| Formula | Symmetry | Functional | Orbital-resolved DOS at EF for Y 4d (eV⁻¹ per Y atom) | Orbital-resolved DOS at EF for Mn 3d (eV⁻¹ per Mn atom) | Orbital-resolved DOS at EF for Zn 3d (eV⁻¹ per Zn atom) | Orbital-resolved DOS at EF for C 2p (eV⁻¹ per C atom) |
|---|---|---|---|---|---|---|
| tetragonal ZnMnY2C | No. 123 | DFT-r2SCAN | 0.81 | 0.47 | 0.014 | 0.11 |